## magnesium tin nitride [R-3m, rhombohedral], Al dopant on a Sn site
the study of a defect (r²SCAN+rVV10, against HSE06's band edges, with one trapped carrier's self-interaction removed) results
defect formation enthalpy at mid-gap E<sub>F</sub> under the growth conditions most favourable to the defect: 0.79 eV

## Li3CuS2 [Ibam], Ni on Cu's site
the study of a defect (r²SCAN, against HSE06's band edges) results
defect formation enthalpy at mid-gap E<sub>F</sub> under the growth conditions most favourable to the defect: 1.08 eV

## Ag2 Hg1 S3 Se1 Sn1 [Cm, monoclinic], H interstitial defect
the study of a defect (r²SCAN+rVV10, against HSE06's band edges) results
defect formation enthalpy at mid-gap E<sub>F</sub> under the growth conditions most favourable to the defect: 0.79 eV

## ZnCN2 [I-42d], interstitial Cl
the study of a defect (r²SCAN, against HSE06's band edges) results
defect formation enthalpy at mid-gap E<sub>F</sub> under the growth conditions most favourable to the defect: 11.82 eV
formation energy of interstitial Cl at mid-gap, referenced to elemental Cl: 9.34 eV